Computed values

## Cu2Rh3Al5 (P4/mmm, #123)
PBEsol results
lowest optical phonon at the zone centre (negative if imaginary): 77.74 cm⁻¹
resistivity from phonons at 300 K (in the basal plane): 9.101 μΩ cm
resistivity from phonons at 300 K (along c): 8.420 μΩ cm
electron-phonon coupling constant λ: 0.253
electrons' mean free path at 300 K: 23.23 nm

## Ca3As2P (P-62m, #189), [0001] axis strained by +1.5%, remaining dimensions unchanged
r2SCAN results
lowest optical phonon at the zone centre (negative if imaginary): 90.53 cm⁻¹

## copper aluminum selenide (P42/m, #84), +0.75% (001) biaxial strain
SOGGA results
lowest optical phonon at the zone centre (negative if imaginary): 37.44 cm⁻¹

## ScInN2 (Pmmn, #59), at a pressure of 2 GPa
PBEsol results
lowest optical phonon at the zone centre (negative if imaginary): 115.3 cm⁻¹
mean lattice thermal conductivity at 300 K: 12.71 W/(m K)
mean lattice thermal conductivity at 300 K with a single isotope of each element: 12.72 W/(m K)

## Ca2IrO3 (Immm, #71)
r2SCAN results
lowest optical phonon at the zone centre (negative if imaginary): 139.2 cm⁻¹

## SnPb3O4 (I4mm, #107)
MACE-MPA-0 (machine-learned potential) results
lowest optical phonon at the zone centre (negative if imaginary): 52.11 cm⁻¹

## Mg2Pb3S3Se2 (R-3m, #166), +2% (10-10) biaxial strain
MACE-MPA-0 (machine-learned potential) results
lowest optical phonon at the zone centre (negative if imaginary): 15.78 cm⁻¹

## CoPdAgIn (Pmmm, #47), +4.5% shear deformation between [001] and [010]
HSE06 results
lowest optical phonon at the zone centre (negative if imaginary): 96.56 cm⁻¹

## Cd2Hg2ZnS5 (R3m), +0.75% biaxial strain in the (0001) plane
HSE06 results
lowest optical phonon at the zone centre (negative if imaginary): 24.19 cm⁻¹

## Al6As5Sb (C222, #21), at a pressure of 3 GPa
PBEsol results
lowest optical phonon at the zone centre (negative if imaginary): 69.44 cm⁻¹
mean lattice thermal conductivity at 300 K: 35.16 W/(m K)
mean lattice thermal conductivity at 300 K with a single isotope of each element: 35.48 W/(m K)

## WNb6Pd (I4/mmm, #139)
HSE06 results
lowest optical phonon at the zone centre (negative if imaginary): 120.0 cm⁻¹

## YLuInF7 (Amm2), on the lattice of LuScInF7
r2SCAN results
lowest optical phonon at the zone centre (negative if imaginary): -87.46 cm⁻¹
mean electronic relative permittivity: 2.670
long-wavelength refractive index (mean over directions): 1.634

## dicalcium stannate (P21/m, #11), at a pressure of 4 GPa
PBEsol results
lowest optical phonon at the zone centre (negative if imaginary): -144.4 cm⁻¹
mean electronic relative permittivity: 3.677
long-wavelength refractive index (mean over directions): 1.917

## Nb3Mo5 (Amm2, #38)
PET-OMat-S (machine-learned potential) results
lowest optical phonon at the zone centre (negative if imaginary): 136.9 cm⁻¹

## Sr2AuP (R3m, #160)
PET-OMAD-S (machine-learned potential) results
lowest optical phonon at the zone centre (negative if imaginary): 62.49 cm⁻¹

## MgGa2SiN4 (I-42m)
r2SCAN results
lowest optical phonon at the zone centre (negative if imaginary): 212.1 cm⁻¹
mean electronic relative permittivity: 4.783
long-wavelength refractive index (mean over directions): 2.187
birefringence (extraordinary less ordinary index): 0.017

## SrHfP2O8 (P-3, #147)
HSE06 results
lowest optical phonon at the zone centre (negative if imaginary): -50.22 cm⁻¹

## SrCo2In2 (I4/mmm, #139)
PET-OMat-S (machine-learned potential) results
lowest optical phonon at the zone centre (negative if imaginary): 98.26 cm⁻¹

## BaAuIn3 (I4mm, #107)
r2SCAN results
lowest optical phonon at the zone centre (negative if imaginary): 44.61 cm⁻¹

## NaAlSe2 (C2/c, #15)
r2SCAN results
lowest optical phonon at the zone centre (negative if imaginary): 61.84 cm⁻¹

## AuAl3P4 (P3m1, #156)
GFN1-xTB (tight binding) results
lowest optical phonon at the zone centre (negative if imaginary): 45.13 cm⁻¹

## CsHgBiBr3Cl3 (P1, #1), keeping the RbHgBiBr3Cl3 lattice
PBEsol results
lowest optical phonon at the zone centre (negative if imaginary): 13.21 cm⁻¹
mean electronic relative permittivity: 3.644
long-wavelength refractive index (mean over directions): 1.909

## Ti6AgSn2 (P-62m)
MACE-MPA-0 (machine-learned potential) results
lowest optical phonon at the zone centre (negative if imaginary): 67.39 cm⁻¹

## RbCsO6 (Cmmm)
PBEsol results
lowest optical phonon at the zone centre (negative if imaginary): 33.41 cm⁻¹

## HfTi3Si2C6 (P3m1, #156), +0.75% (0001) biaxial strain
PBEsol results
lowest optical phonon at the zone centre (negative if imaginary): 37.08 cm⁻¹

## La2Rh (R-3m, #166)
PBEsol results
remark: doubtful: it relaxed to a cell whose proportions differ from the given one's by over 8%
lowest optical phonon at the zone centre (negative if imaginary): 73.99 cm⁻¹

## In2Al4P5Sb (P3m1, #156)
PBEsol results
lowest optical phonon at the zone centre (negative if imaginary): 34.20 cm⁻¹
mean lattice thermal conductivity at 300 K: 18.39 W/(m K)
lattice thermal conductivity across the c axis at 300 K: 23.39 W/(m K)
mean lattice thermal conductivity at 300 K with a single isotope of each element: 18.46 W/(m K)

## KRhO2 (Fd-3m, #227)
r2SCAN results
lowest optical phonon at the zone centre (negative if imaginary): 155.2 cm⁻¹
mean lattice thermal conductivity at 300 K: 20.66 W/(m K)
mean lattice thermal conductivity at 300 K with a single isotope of each element: 21.16 W/(m K)

## Ga2Sc3N5 (R3m, #160), keeping the Ga2Al3N5 lattice
r2SCAN results
lowest optical phonon at the zone centre (negative if imaginary): -57.18 cm⁻¹
mean electronic relative permittivity: 6.111
long-wavelength refractive index (mean over directions): 2.472
birefringence (extraordinary less ordinary index): -0.047

## LaAlSeS (Pm), -0.8% biaxial strain in the (001) plane
HSE06 results
lowest optical phonon at the zone centre (negative if imaginary): 122.2 cm⁻¹

## LaGe2TaO8 (I-4m2, #119)
r2SCAN results
lowest optical phonon at the zone centre (negative if imaginary): 66.39 cm⁻¹
mean lattice thermal conductivity at 300 K: 3.703 W/(m K)
lattice thermal conductivity across the c axis at 300 K: 3.539 W/(m K)
mean lattice thermal conductivity at 300 K with a single isotope of each element: 3.710 W/(m K)

## Ta8In (I4/mmm, #139)
r2SCAN results
lowest optical phonon at the zone centre (negative if imaginary): 69.79 cm⁻¹